B11 TiAu (P4/nmm), Pb substituting for Au, 1 in 16; DFT-PBEsol; energy of substitution 1.30 eV
Sc2BiSe (R-3m), In substituting for Sc, 1 in 14; DFT (r2SCAN); energy of substitution 2.37 eV
CsCo₂Se₂ (No. 139), point defect Te_{Se}, 1-in-10 replacement; hybrid DFT (HSE06) (remark: doubtful: it includes the strain energy of another functional's geometry); energy of substitution 0.42 eV
Fe2Co3Pt3 (Pmmm), Cu substituting for Fe, 1 in 8; vdW-DF2 (remark: doubtful: it includes the strain energy of another functional's geometry); energy of substitution 0.56 eV
barium triselenide (No. 63), point defect P_{Se} (5-fold site), 1-in-24 replacement; DFT-PBEsol; energy of substitution 1.60 eV
Zr₂Ta₂WC₅ (No. 12), point defect B_{C} (next to 3 Ta and 3 Zr), 1-in-15 replacement; hybrid DFT (HSE06); energy of substitution 0.53 eV
In₅AlN₅As (No. 156), point defect Si_{Al}, 1-in-4 replacement; hybrid DFT (HSE06) (remark: doubtful: it includes the strain energy of another functional's geometry); energy of substitution 0.77 eV
CaYIn₆ (No. 123), point defect Hf_{Y}, 1-in-4 replacement; SCAN+rVV10 (remark: doubtful: it includes the strain energy of another functional's geometry); energy of substitution 1.72 eV
Mo₃SnS₆Se₂ (No. 156), point defect N_{S} (site 2 of 6), 1-in-18 replacement; hybrid DFT (HSE06) (remark: doubtful: it includes the strain energy of another functional's geometry); energy of substitution 2.52 eV
Au₁₂Ag₃Al (No. 123), point defect Hg_{Au} (site 2 of 5), 1-in-24 replacement; TM (remark: doubtful: it includes the strain energy of another functional's geometry); energy of substitution 0.59 eV
β-GaSe (P63/mmc), Au substituting for Ga, 1 in 16; HSE06+D3(BJ) (remark: doubtful: it includes the strain energy of another functional's geometry); energy of substitution 2.61 eV
CuAu-ordered CuInS2 (P-4m2), Br substituting for S, 1 in 16; DFT (LDA) (remark: doubtful: it includes the strain energy of another functional's geometry); energy of substitution 1.00 eV
Pb5S2Te3 (C2/m), As substituting for Te (site 1 of 2), 1 in 9; WC (remark: doubtful: it includes the strain energy of another functional's geometry); energy of substitution 1.21 eV
Nb5Si3 (P63/mcm), Ge substituting for Si, 1 in 12; DFT-PBEsol; energy of substitution 0.37 eV
YPt₆Ga (No. 123), point defect Cu_{Pt} (next to 2 Ga, 8 Pt and 2 Y), 1-in-24 replacement; hybrid DFT (HSE06); energy of substitution 0.25 eV
BaSc₂ZrO₆ (No. 31), point defect Y_{Ba}, 1-in-4 replacement; r2SCAN+rVV10 (remark: doubtful: it includes the strain energy of another functional's geometry); energy of substitution 0.17 eV
Zr₄N (No. 221), point defect O_{N}, 1-in-8 replacement; r2SCAN+rVV10; energy of substitution -2.15 eV
RuAl2 (Fddd), Ag substituting for Ru, 1 in 8; SevenNet-l3i5 (machine-learned potential); energy of substitution 2.26 eV
enargite-type Cu₃SbS₄, point defect Be_{Cu} (site 2 of 2), 1-in-12 replacement; hybrid DFT (HSE06) (remark: doubtful: the run may have ended in a false, metastable or unconverged electronic or spin state); energy of substitution -0.25 eV
Ba₂MgSbO₆ (No. 225), point defect Mn_{Sb}, 1-in-4 replacement; hybrid DFT (HSE06) (remark: doubtful: the cells may be in different spin or electronic states, so their differences needn't come from the stated change); energy of substitution 1.15 eV
WSeS (P-6m2), Cl substituting for S, 1 in 8; r2SCAN+rVV10; energy of substitution 1.56 eV
Mo4S2Se5Te (Pm), Nb substituting for Mo (next to 2 S, 3 Se and 1 Te), 1 in 16; MACE-MPA-0+D3(BJ) (machine-learned potential); energy of substitution -0.46 eV
InGa3P4 (Amm2), Ge substituting for P (next to 4 Ga), 1 in 16; DFT-PBEsol; energy of substitution 1.29 eV
AgCd₂GaSe₄ (No. 6), point defect Ge_{Ga}, 1-in-4 replacement; DFT-PBEsol; energy of substitution 0.87 eV